Computed values

## aqueous cleavage of the Si-N bond of Si(NH2)3-NHSiH3 (a cluster model of silicon nitride) by HO2⁻ (keeping its O-O bond), 3 added explicit waters, c(etchant) = 1 mol/L, along the associative path
ωB97M-V/SMD//B3LYP-D4 results
remark: this method missed its lab check; the change with temperature is unreliable; ωB97M-V's Si-N barriers are far below those from measured etch rates
maximum Gibbs energy rise from the reactants or any minimum to a later transition state at 80 °C: 74.8 kJ/mol
log10 of the per-bond transition state theory rate in s⁻¹ at 80 °C in 1 M etchant: 1.8

## amorphous SiO2 with 4.1 Si-CH3 per nm², Al atom (in C4H10Al; bonded to 2 C, and to O of the surface) of reacted AlEt3 (split into C4H10Al (on O) and C2H5 (on Si)), coverage 0.69 per nm²
HSE06 ΔSCF on r²SCAN+rVV10 geometries results
remark: its lab check passed, but had no case like this; one small patch, and a learned potential made the glass; its calibration, in a metal, may not carry over; other products may be lower
BE(Al 2p3/2) relative to E_vac of the surface prior to adsorption (single-line experimental calibration): 79.13 eV

## reaction of adsorbed cyclo[CCCCHCH(O)CH] with adsorbed O to adsorbed cyclo[CCCCCH(O)CH] and OH on Mo(110)
rev-vdW-DF2 results
C-H bond length in the transition state (breaking bond): 1.61 angstrom
forming H-O bond distance at the TS: 1.19 angstrom
TS imaginary mode frequency with a frozen slab (absolute value): 1399 1/cm
q_ads(TS), net Bader charge: -3.50 e
zero-point vibrational energy correction to the forward reaction barrier: -0.16 eV

## tetragonal P42/nmc Hf0.5Zr0.5O2 with N occupying 3.12% of anion sites and compensating V_O on 1.56% of O sites, relaxed lattice parameters and positions (zero stress), one Hf16Zr16O61N2 SQS, no configurational averaging
HSE06 on r²SCAN+rVV10 geometries results
remark: not checked against measurements
energy of the highest filled state with respect to the polar Pca2_1 phase's, with the anions as the alignment reference: 0.13 eV
conduction-band offset relative to the polar Pca21 phase (anion-aligned): 0.67 eV

## bixbyite In2O3, point defect Fe_{i}, RTA at 300 K, q = +3, S = 5/2, n_def = 1×10²⁰ cm⁻³, without phonon–carrier scattering
r²SCAN + T-matrix and Boltzmann transport results
remark: this method missed its lab check on dopants that give free carriers; the defect's scattering is probably a little low; leaves out scattering by the defect's spin or reorientation
upper cutoff frequency for 50% of the cumulative phonon thermal conductivity: 1.6 THz
phonon MFP Λ at κ_cum/κL = 50%: 48 nm

## Tc–In pair (neutral atoms, isolated), lowest-lying state found, central collision (b = 0), energy in the centre-of-mass frame
scalar-relativistic CCSD(T) results
remark: not checked against measurements
classical turning point at 1 eV: 2.089 angstrom
classical turning point at 3 eV: 1.961 angstrom
classical turning point at 10 eV: 1.748 angstrom
classical turning point at 30 eV: 1.498 angstrom
classical turning point at 100 eV: 1.200 angstrom
classical turning point at 300 eV: 0.940 angstrom

## H substitutional at the S site of freestanding single-layer 2H-WS2
dielectric-dependent range-separated hybrid r²SCAN results
remark: such values missed their lab check
charge-state transition level (+/0) referenced to the VBM: 1.02 eV
charge-state transition level (+/0) under the CBM: 1.91 eV
absolute (+1/0) transition level (vacuum level = 0): -5.41 eV
charge-state transition level (0/-) referenced to the VBM: 2.13 eV
charge-state transition level (0/-) under the CBM: 0.80 eV
absolute (0/-1) transition level (vacuum level = 0): -4.30 eV

## ligand redistribution RuCl4(g) + BH3(g) → RuHCl3(g) + BH2Cl(g)
ωB97X-D3(BJ) results
remark: a ground state's spin is unsure
Ru–Cl bond distance (reacting bond, first reactant): 2.16 angstrom
Mayer bond index for the Ru-Cl bond that reacts in the first reactant: 1.10
atomic charge of Ru in the first reactant from Hirshfeld population analysis: 0.51 e

## amorphous WO3 with an OH density of 4.1 nm⁻², as a model of native W oxide, ethanol adsorbed, 10 Pa gas pressure, 1.46 nm² cell
transition-state theory on rev-vdW-DF2//r²SCAN+rVV10 results
remark: not checked against measurements; one patch of a glass that a learned potential made
log10 θ_mol,eq (fractional, non-reactive) at 250 °C: -5.9

## amorphous In-Ga-Zn-O (In:Ga:Zn = 2:2:1), O atom (bonded to 2 In and 1 Ga at 1.83 to 2.17 Å), sample 6, generated by quenching, no defect introduced
HSE06 on r²SCAN geometries results
remark: such values missed their lab check; a learned potential made the glass
¹⁷O quadrupolar coupling constant C_Q: 5.37 MHz

## bare CoSi2(111) slab whose topmost trilayer is Si–Co–Si, C atom (bonded to 3 H and C; C-C 1.52 Å) of intact adsorbed acetylacetone (enol), coverage = 0.91/nm2
r²SCAN ΔSCF on r²SCAN+rVV10 geometries results
remark: not checked against measurements
core-level C 1s binding-energy shift (relative to C bonded to 3 H and C in gaseous Hacac, 1.50 Å from its heavy neighbour, after adding the adsorbate-free surface's work function): -1.35 eV
initial-state part of the C 1s shift (relative to C bonded to 3 H and C in gaseous Hacac, 1.50 Å from its heavy neighbour, after adding the adsorbate-free surface's work function): 0.95 eV
final-state (screening) part of the C 1s shift (relative to C bonded to 3 H and C in gaseous Hacac, 1.50 Å from its heavy neighbour, after adding the adsorbate-free surface's work function): -2.30 eV

## Si(001)-(2×1) with all other surface sites capped by Cl, reaction Ga(C2H5)3(g) → Ga(C2H5)2* + C2H5* (dissociative adsorption) at the two atoms of one dimer (bare Si and bare Si), surface cell area 2.36 nm²
r²SCAN+rVV10 results
ZPE(product) − ZPE(separated reactants): 0.08 eV

## SiCl(CH3)3 + Si2H6 → CH3Si(CH3)2SiH3 + SiH3Cl (silylation, gas phase)
ωB97X-D3(BJ) results
entropy of the singlet transition state relative to the separated reactants at 298 K and 1 bar: -174.2 J/(mol K)
zero-point energy correction to the activation enthalpy from separated reactants (singlet pathway): 9.6 kJ/mol

## gas-phase reaction Ca(dmae)2 → Ca(dmae) + dmae, dmae: 2-dimethylaminoethoxo
r²SCAN-D4//PBE0-D3(BJ) results
remark: not checked against measurements
BDE at 298 K: 413.8 kJ/mol

## CH3C adsorbate on NiSi2(111), Si-terminated
r²SCAN+rVV10//rev-vdW-DF2 results
remark: the same calculation in rev-vdW-DF2 missed its lab check
formation energy w.r.t. CH4(g) + H2(g): 2.86 eV

## β-Si3N4(0001) with 6.0 F and 6.0 NH per nm², after replacing 2.0 N per nm² by 3 F each, 1.50 nm² cell
RPBE//r²SCAN+rVV10 results
remark: a rebuilt layer, which a real surface needn't reach
change in vacuum level on surface modification, aligned to the potential in the slab interior: 0.55 eV

## substitutional Zn on the Ga site in freestanding GaTe monolayer
r²SCAN+rVV10 results
stable defect charge q (EF = midgap): -1 e

## a free-standing (100) film of 8 cation layers cut from polar orthorhombic (Pca21) HfO2, polar axis c, with 2 × (O replaced by 2 F) on each face per 25 Å² cell
HSE06 on r²SCAN+rVV10 geometries results
remark: not checked against measurements; the k-mesh can miss a band edge
electron affinity E_vac − EC (bulk EC, avg. of both faces): 4.19 eV

## Ir (space group Fm-3m), generalized stacking fault at half the 1/6[11-2] slip vector on (111), supercell of reduced length
DFT (r2SCAN) results
remark: rough
expansion normal to the fault plane: 0.07 angstrom

## O2/r-TiO2(110) (clean), undissociated, 0.87 molecules/nm²
r²SCAN+rVV10 results
slab deformation energy: 0.01 eV
E_def(adsorbate): 0.00 eV
interaction energy of the deformed adsorbate and surface: -0.29 eV
E_ads,nl (nonlocal dispersion part of the adsorption energy): -0.13 eV
ΔZPE_ads: 0.02 eV
harmonic wavenumber of the highest-frequency adsorbate mode: 1615 1/cm

## amorphous In-Ga-Zn-O (In:Ga:Zn = 3:1:1), In atom (bonded to 6 O; 3.44 Å from the defect) at an O vacancy (charge +2; the missing O was bonded to 2 In and 1 Ga; nearest metals Ga at 1.9 Å, In at 2.2 Å, In at 2.2 Å, In at 3.4 Å and In at 3.8 Å)
HSE06 on r²SCAN geometries results
remark: such values missed their lab check, which had only other elements; a learned potential made the glass; includes a lasting rearrangement of the glass
C_Q(¹¹⁵In): -207 MHz

## β-phase Ga2O3 (C2/m) doped on O sites to H/(H + O) = 1.67 at.% (9.5×10²⁰ H atoms/cm³), periodically repeated neutral dopants, site with 3 Ga neighbors (1 tetrahedrally coordinated), r2SCAN lattice constants of the pristine host, site symmetry m, no SOC
DFT (r2SCAN) results
remark: the same calculation in HSE06 missed its lab check; another form is close in energy, and other methods may prefer it; the Fermi level is uncertain
height of the Fermi level above the valence band top: 3.950 eV
energy upshift ΔE of the fundamental absorption edge: 0.992 eV

## InGaZnO4 with an amorphous structure, reaction Zn-O + HF → Zn-F + H-O of one molecule with one Zn-O bond, one typical scissile bond of 1.99 Å, first coordination shell of the attacked Zn: 4 O, of the leaving O: 3 Zn, 1 In at 107°, 108° and 126° from the bond
r²SCAN on r²SCAN+rVV10 geometries results
remark: the same calculation in r2SCAN+rVV10 missed its lab check on reaction energies; a learned potential made the glass; other bonds change too; the search is unsure in glasses with a metal; the molecule falls apart with no barrier
ΔE_rxn (vs. free molecule + empty glass, negative = favourable): 0.26 eV

## CH2CHCHCHCCH adsorbed on the Al-terminated θ-CuAl2(001) surface
RPBE//rev-vdW-DF2 results
remark: the same calculation in rev-vdW-DF2 missed its lab check on binding energies
adsorption free energy in the harmonic approximation at 200 °C and 10 Pa: -0.34 eV
adsorption free energy in the harmonic approximation at 300 °C and 10 Pa: 0.00 eV
adsorption free energy in the harmonic approximation at 400 °C and 10 Pa: 0.32 eV